{"compound": "GaAs: GaAs with 1 As, 1 Zn and 1 H added, and 2 Ga removed, in charge state −2, structure 2443e4", "method": "DFT-r2SCAN", "E − E_initial [eV]": -3.75}
{"compound": "VCoAs", "space_group": "Pnma", "method": "DFT-r2SCAN", "volume [Å^3/atom]": 12.9}
{"compound": "CsLi₂H₃", "space_group": "Cmcm", "method": "DFT-r2SCAN", "volume [Å^3/atom]": 18.3}
{"compound": "B2 NiAl", "space_group": "Pm-3m", "method": "DFT-r2SCAN", "magnetic moment per atom [Bohr magnetons per atom]": 0.00}
{"compound": "UCoSb₂", "space_group": "I4/mmm", "method": "DFT-r2SCAN", "volume [Å^3/atom]": 22.3}
{"compound": "HO-Si-O-Si-CN surface dimer (ε = −1%)", "method": "VASP (PBE, half hole)", "ΔEB(N 1s) [eV]": -0.79, "Si 2p binding energy shift of the left atom [eV]": 1.44}
{"compound": "LiSrBr₂Cl", "space_group": "Pnma", "method": "r2SCAN+rVV10", "volume [Å^3/atom]": 25.1}
{"compound": "La₂C₂Te", "space_group": "Cmcm", "system": "(010) surface", "method": "r2SCAN+rVV10", "work function [eV]": 3.23}
{"compound": "K₂PtF₆", "space_group": "P3̄m1", "method": "r2SCAN+rVV10", "magnetic moment per atom [Bohr magnetons per atom]": 0.00}
{"compound": "MnICl", "space_group": "Pmmn", "method": "r2SCAN+rVV10", "crystal density [g/cm³]": 4.05, "formation energy ΔEcp relative to the most competing phases [meV/atom]": 57, "energy of cohesion [eV/atom]": 3.26}
{"compound": "Lu₃InSe₅", "space_group": "P2₁/m", "system": "(001) surface", "method": "r2SCAN+rVV10", "valence band maximum below the vacuum level [eV]": 4.83}
{"compound": "AcPt₂Ge", "space_group": "Cmcm", "method": "DFT (LDA)", "crystal density [g/cm³]": 13.76, "electronic density of states at the Fermi level N(EF) [per eV per atom]": 0.55}
{"compound": "Rb₂CdSiO₄", "space_group": "I4̄", "method": "DFT-r2SCAN", "formation enthalpy [eV/atom]": -2.19}
{"compound": "Ba₂YFeO₆", "space_group": "Fm3̄m", "method": "DFT-r2SCAN", "largest atomic magnetic moment [Bohr magnetons]": 2.40, "saturation magnetic polarisation Js [T]": 0.00, "energy by which FM order is favored over the best competing order [meV per magnetic atom]": -14}
{"compound": "sodium-doped SnS with a dopant concentration of 10^19.7 cm⁻³, annealed at 350 °C after growth at 500 °C, an anion share of 1 and a hydrogen partial pressure of 10^−4 bar", "method": "VASP (PBEsol)", "remark": "hydrogen from H2 or its compound with the anion, whichever gives it the lower chemical potential", "log₁₀ of the valence-band hole concentration in cm⁻³": 19.86, "common logarithm of the compensating charge per cubic centimetre": 12.8, "decimal logarithm of the solubility in atoms per cubic centimetre": 20.48, "μ − μ_sat [eV]": -0.279}
{"compound": "20 µm of 2H-SiC, doped to 2e15 cm⁻³", "method": "VASP (mBJ)", "remark": "an upper limit", "decimal logarithm of the current density due to tunnelling at breakdown [A/cm²]": -20}